Computed values

1. TiRhAs in Pnma, free carriers (electrons): HSE06 + spin-orbit coupling Seebeck coefficient at 900 K (doping 1e+18 per cm³) 6 μV/K, Seebeck coefficient at 900 K (doping 1e+19 per cm³) 5 μV/K, Seebeck coefficient at 900 K (doping 1e+20 per cm³) -6 μV/K, Seebeck coefficient at 900 K (doping 1e+21 per cm³) -48 μV/K
2. BaS4O13 in C2/c, free carriers (electrons): r²SCAN + spin-orbit coupling Seebeck coefficient at 900 K (doping 1e+18 per cm³) -617 μV/K, Seebeck coefficient at 900 K (doping 1e+19 per cm³) -419 μV/K, Seebeck coefficient at 900 K (doping 1e+20 per cm³) -227 μV/K, Seebeck coefficient at 900 K (doping 1e+21 per cm³) -66 μV/K
3. AgIn3Se5 in P1, holes: r²SCAN + spin-orbit coupling (remark: The undoped crystal's own electrons and holes change the coefficient by 10 μV/K or more up to 10¹⁸ per cm³ at 900 K, and the second set's often at heavier doping and lower temperature too. Those values hang on the gap, and on giving electrons and holes the same relaxation time. r2SCAN usually makes a gap too narrow. HSE06 gives these bands a gap of 1.28 eV) Seebeck coefficient at 900 K (doping 1e+18 per cm³) 479 μV/K, Seebeck coefficient at 900 K (doping 1e+19 per cm³) 501 μV/K, Seebeck coefficient at 900 K (doping 1e+20 per cm³) 311 μV/K, Seebeck coefficient at 900 K (doping 1e+21 per cm³) 141 μV/K
4. SrC2O4·H2O in P-1, holes: r²SCAN + spin-orbit coupling (remark: The holes are so heavy that they may hop rather than move in bands, which the calculation assumes) Seebeck coefficient at 900 K (doping 1e+18 per cm³) 849 μV/K, Seebeck coefficient at 900 K (doping 1e+19 per cm³) 651 μV/K, Seebeck coefficient at 900 K (doping 1e+20 per cm³) 452 μV/K, Seebeck coefficient at 900 K (doping 1e+21 per cm³) 253 μV/K
5. BaSrAg2Se2F2 in P4mm, holes: HSE06 + spin-orbit coupling Seebeck coefficient at 900 K (doping 1e+18 per cm³) 684 μV/K, Seebeck coefficient at 900 K (doping 1e+19 per cm³) 486 μV/K, Seebeck coefficient at 900 K (doping 1e+20 per cm³) 293 μV/K, Seebeck coefficient at 900 K (doping 1e+21 per cm³) 127 μV/K
6. Mg4CdS5 in I-4m2, free carriers (electrons): r²SCAN + spin-orbit coupling Seebeck coefficient at 900 K (doping 1e+18 per cm³) -478 μV/K, Seebeck coefficient at 900 K (doping 1e+19 per cm³) -284 μV/K, Seebeck coefficient at 900 K (doping 1e+20 per cm³) -112 μV/K
7. SrCuSeF in P4/nmm, holes: r²SCAN + spin-orbit coupling Seebeck coefficient at 900 K (doping 1e+18 per cm³) 734 μV/K, Seebeck coefficient at 900 K (doping 1e+19 per cm³) 536 μV/K, Seebeck coefficient at 900 K (doping 1e+20 per cm³) 339 μV/K, Seebeck coefficient at 900 K (doping 1e+21 per cm³) 147 μV/K
8. CaLa2PdO6 in P21/c, free carriers (electrons): r²SCAN + spin-orbit coupling Seebeck coefficient at 900 K (doping 1e+18 per cm³) -837 μV/K, Seebeck coefficient at 900 K (doping 1e+19 per cm³) -639 μV/K, Seebeck coefficient at 900 K (doping 1e+20 per cm³) -440 μV/K, Seebeck coefficient at 900 K (doping 1e+21 per cm³) -243 μV/K
9. K2HgO2 in I4/mmm, free carriers (electrons): HSE06 + spin-orbit coupling Seebeck coefficient at 900 K (doping 1e+18 per cm³) -729 μV/K, Seebeck coefficient at 900 K (doping 1e+19 per cm³) -530 μV/K, Seebeck coefficient at 900 K (doping 1e+20 per cm³) -332 μV/K, Seebeck coefficient at 900 K (doping 1e+21 per cm³) -137 μV/K
10. Rb5SiO4(OH) in C2/m, holes: r²SCAN + spin-orbit coupling (remark: The holes are so heavy that they may hop rather than move in bands, which the calculation assumes) Seebeck coefficient at 900 K (doping 1e+18 per cm³) 839 μV/K, Seebeck coefficient at 900 K (doping 1e+19 per cm³) 641 μV/K, Seebeck coefficient at 900 K (doping 1e+20 per cm³) 442 μV/K, Seebeck coefficient at 900 K (doping 1e+21 per cm³) 242 μV/K
11. Bi3TaO7 in C2221, holes: r²SCAN + spin-orbit coupling Seebeck coefficient at 900 K (doping 1e+18 per cm³) 798 μV/K, Seebeck coefficient at 900 K (doping 1e+19 per cm³) 599 μV/K, Seebeck coefficient at 900 K (doping 1e+20 per cm³) 401 μV/K, Seebeck coefficient at 900 K (doping 1e+21 per cm³) 202 μV/K
12. Cu2HgGeSe2S2 in Fmm2, electrons: HSE06 + spin-orbit coupling Seebeck coefficient at 900 K (doping 1e+18 per cm³) -369 μV/K, Seebeck coefficient at 900 K (doping 1e+19 per cm³) -201 μV/K, Seebeck coefficient at 900 K (doping 1e+20 per cm³) -103 μV/K
13. Ge2SeS in R3m, electrons: HSE06 + spin-orbit coupling Seebeck coefficient at 900 K (doping 1e+18 per cm³) -197 μV/K, Seebeck coefficient at 900 K (doping 1e+19 per cm³) -429 μV/K, Seebeck coefficient at 900 K (doping 1e+20 per cm³) -271 μV/K, Seebeck coefficient at 900 K (doping 1e+21 per cm³) -104 μV/K
14. Ba2HfSnO6 in Fm-3m, free carriers (electrons): r²SCAN + spin-orbit coupling Seebeck coefficient at 900 K (doping 1e+18 per cm³) -634 μV/K, Seebeck coefficient at 900 K (doping 1e+19 per cm³) -437 μV/K, Seebeck coefficient at 900 K (doping 1e+20 per cm³) -252 μV/K, Seebeck coefficient at 900 K (doping 1e+21 per cm³) -102 μV/K
15. ScIn(BO3)2 in R-3, holes: HSE06 + spin-orbit coupling Seebeck coefficient at 900 K (doping 1e+18 per cm³) 816 μV/K, Seebeck coefficient at 900 K (doping 1e+19 per cm³) 617 μV/K, Seebeck coefficient at 900 K (doping 1e+20 per cm³) 419 μV/K, Seebeck coefficient at 900 K (doping 1e+21 per cm³) 225 μV/K
16. Au3AsS3 in R3c, holes: r²SCAN + spin-orbit coupling Seebeck coefficient at 900 K (doping 1e+18 per cm³) 780 μV/K, Seebeck coefficient at 900 K (doping 1e+19 per cm³) 583 μV/K, Seebeck coefficient at 900 K (doping 1e+20 per cm³) 386 μV/K, Seebeck coefficient at 900 K (doping 1e+21 per cm³) 202 μV/K
17. BaTi2O5 (barium dititanate) in Pnma, free carriers (electrons): HSE06 + spin-orbit coupling Seebeck coefficient at 900 K (doping 1e+18 per cm³) -739 μV/K, Seebeck coefficient at 900 K (doping 1e+19 per cm³) -540 μV/K, Seebeck coefficient at 900 K (doping 1e+20 per cm³) -343 μV/K, Seebeck coefficient at 900 K (doping 1e+21 per cm³) -156 μV/K
18. InSbSe3 in Cmc21, holes: r²SCAN + spin-orbit coupling (remark: The undoped crystal's own electrons and holes change the coefficient by 10 μV/K or more up to 10¹⁸ per cm³ at 600 K and up to 10¹⁹ at 900 K, and the second set's often at heavier doping and lower temperature too. Those values, of which some even have their sign reversed, hang on the gap, and on giving electrons and holes the same relaxation time. r2SCAN usually makes a gap too narrow. HSE06 gives these bands a gap of 0.58 eV) Seebeck coefficient at 900 K (doping 1e+18 per cm³) -4 μV/K, Seebeck coefficient at 900 K (doping 1e+19 per cm³) 244 μV/K, Seebeck coefficient at 900 K (doping 1e+20 per cm³) 266 μV/K, Seebeck coefficient at 900 K (doping 1e+21 per cm³) 102 μV/K
19. CdAl4O7 in C2/c, electrons: HSE06 + spin-orbit coupling Seebeck coefficient at 900 K (doping 1e+18 per cm³) -525 μV/K, Seebeck coefficient at 900 K (doping 1e+19 per cm³) -329 μV/K, Seebeck coefficient at 900 K (doping 1e+20 per cm³) -148 μV/K
20. TmAgSi in P-62m, free carriers (electrons): r²SCAN + spin-orbit coupling (remark: The undoped crystal's own electrons and holes change the coefficient by 10 μV/K or more up to 10²⁰ per cm³ at 300 K, up to 10²¹ at 600 K and up to 10²¹ at 900 K, and the second set's often at heavier doping and lower temperature too. Those values hang on the overlap, and on giving electrons and holes the same relaxation time. r2SCAN can close a real gap. In the DFT code and without spin-orbit coupling, HSE06 gives these bands no gap) Seebeck coefficient at 900 K (doping 1e+18 per cm³) -7 μV/K, Seebeck coefficient at 900 K (doping 1e+19 per cm³) -7 μV/K, Seebeck coefficient at 900 K (doping 1e+20 per cm³) -12 μV/K, Seebeck coefficient at 900 K (doping 1e+21 per cm³) -34 μV/K
21. Ca3AsN in Pnma, holes: r²SCAN + spin-orbit coupling Seebeck coefficient at 900 K (doping 1e+18 per cm³) 636 μV/K, Seebeck coefficient at 900 K (doping 1e+19 per cm³) 441 μV/K, Seebeck coefficient at 900 K (doping 1e+20 per cm³) 253 μV/K, Seebeck coefficient at 900 K (doping 1e+21 per cm³) 101 μV/K
22. Cu2ZrSeS2 in C2/m, holes: HSE06 + spin-orbit coupling Seebeck coefficient at 900 K (doping 1e+18 per cm³) 643 μV/K, Seebeck coefficient at 900 K (doping 1e+19 per cm³) 450 μV/K, Seebeck coefficient at 900 K (doping 1e+20 per cm³) 265 μV/K, Seebeck coefficient at 900 K (doping 1e+21 per cm³) 124 μV/K
23. Li7Sn2 in Cmmm, holes: r²SCAN + spin-orbit coupling (remark: The undoped crystal's own electrons and holes change the coefficient by 10 μV/K or more up to 10²⁰ per cm³ at 300 K, up to 10²¹ at 600 K and up to 10²¹ at 900 K, and the second set's often at heavier doping and lower temperature too. Those values, of which some even have their sign reversed, hang on the overlap, and on giving electrons and holes the same relaxation time. r2SCAN can close a real gap. HSE06 gives these bands no gap) Seebeck coefficient at 900 K (doping 1e+18 per cm³) -9 μV/K, Seebeck coefficient at 900 K (doping 1e+19 per cm³) -9 μV/K, Seebeck coefficient at 900 K (doping 1e+20 per cm³) -8 μV/K, Seebeck coefficient at 900 K (doping 1e+21 per cm³) 1 μV/K
24. Ag2Al2TeSe3 in C2, free carriers (electrons): r²SCAN + spin-orbit coupling Seebeck coefficient at 900 K (doping 1e+18 per cm³) -410 μV/K, Seebeck coefficient at 900 K (doping 1e+19 per cm³) -221 μV/K, Seebeck coefficient at 900 K (doping 1e+20 per cm³) -80 μV/K